Calculations on an arsenic dopant on a germanium site (As_Ge) in cubic scandium ruthenium germanide (Sc4Ru7Ge6) (space group Im-3m) (1/12 substitution) with DFT-PBEsol yield a substitution energy of -0.53 eV.
With DFT-PBEsol, we obtain for a rhenium dopant on a molybdenum site (Re_Mo) in hexagonal molybdenum gallium carbide (Mo2Ga2C) (space group P6_3/mmc) (1/16 substitution) (remark: doubtful) a substitution energy of 0.66 eV.
With r2SCAN+rVV10, we obtain for a manganese dopant on a nickel site (Mn_Ni) in hexagonal niobium nickel sulfide (Nb3NiS6) (space group P6_322) (1/4 substitution) a substitution energy of -1.29 eV.
With r2SCAN+rVV10, we obtain for S substituting for O in α-PbO2 (space group Pbcn) (1 in 16) a substitution energy of 2.49 eV.
With DFT-PBEsol, we obtain for an iodine dopant on a bromine site (I_Br) in cubic lithium bromide (LiBr) (space group F-43m) (1/27 substitution) a substitution energy of 0.63 eV.
Calculations on a cadmium dopant on an indium site (Cd_In) (next to 4 Sb) in tetragonal In3NSb2 (space group I-4m2) (1/15 substitution) with DFT-PBEsol yield a substitution energy of 0.18 eV.
Calculations on a lutetium dopant on an yttrium site (Lu_Y) in monoclinic La-Y-Ir-Cu compound LaY2Ir7Cu2 (space group C2/m) (1/6 substitution) with BEEF-vdW (remark: doubtful: it includes the strain energy of another functional's geometry) yield a substitution energy of 0.10 eV.
With DFT-r2SCAN, we obtain for a tellurium dopant on an iodine site (Te_I) (5-fold site) in monoclinic Ba4PoI4 (space group C2/m) (1/12 substitution) a substitution energy of -0.72 eV.